{"compound": "Si(001)-supported HfO₂/SiO₂ containing La dopants", "system": "O atom (bonded to 1 P at 1.65 Å and 1 Si at 1.66 Å with an angle of 147°; bonded to the added P; at the Si/SiO2 interface at the channel's lower face) at a Si dangling bond (backed by two Si and one O) with P in place of the Si (charge 0; 0.3 Å into the Si from the Si/SiO2 interface at the channel's lower face) in a stack", "method": "hybrid DFT (HSE06)", "remark": "one small model of the interface", "intrinsic-atomic-orbital (IAO) charge of O (ground state) [e]": -0.85}